Computed values

At the HSE06-D3(BJ)//r2SCAN+rVV10 with a CCSD(T) cluster correction level, the etch step (*O)SiF3 + HF(g) → *OH + SiF4(g) (HF breaking the last Si-O back bond; once the site has reacted with 3 HF) on α-quartz SiO2(0001) with a bare, siloxane-reconstructed surface (1.44 nm² slab model) (remark: r2SCAN+rVV10 missed its lab check on barriers) shows an activation energy from the adsorbed state of 1.16 eV, an E_TS (relative to separated reactants) of 0.95 eV, an energy barrier for the back reaction from the adsorbed product complex of 1.38 eV and an effective barrier (largest energy rise from an earlier to a later state along the pathway, including desorption) of 1.16 eV. According to HSE06-D3(BJ)//r2SCAN+rVV10 with a ωB97M-V cluster correction, the reaction Ge-H* + WF6 → Ge-F* + WHF5 (ligand's swap with surface hydrogen) on Ge(100)-(2×1), with one H on each dimer atom (1.28 nm² cell) (remark: not checked against measurements; a higher saddle may lie on the way) has an activation energy from the adsorbed state of 1.04 eV, a TS energy vs. separated reactants of 0.65 eV, a reverse barrier height with respect to the products in their adsorbed state of 0.43 eV and an overall reaction barrier, maximum energy rise from any state to a subsequent state, including product desorption of 1.55 eV.